α-SiO₂ (cristobalite) (101) functionalized with 4.9 NH₂ groups per nm², etch step (*O)SiF3 + HF(g) + NH3(g) → *OH + NH3(g) + SiF4(g) (HF breaking the last Si-O back bond, with NH3 as the proton's relay; once the site has reacted with 2 HF), lateral cell size: 1.63 nm² | rev-vdW-DF2//r2SCAN+rVV10 (remark: r2SCAN+rVV10 missed its lab check on barriers; a better way to the gas may need less; the surface is metastable, as it has a lower form) | max(E_later − E_earlier) over all pairs of states on the reaction pathway, desorption included 1.70 eV